Calculated properties

We ran r²SCAN on the (100) facet of Ni₂MnGa (space group #139) (7.5 Å film) and found that its density of states within about 0.2 eV of the Fermi level is 0.562 states/eV per atom, its spin polarisation near the Fermi level is -21.09 % and its largest spin moment on one atom is 4.100 μB.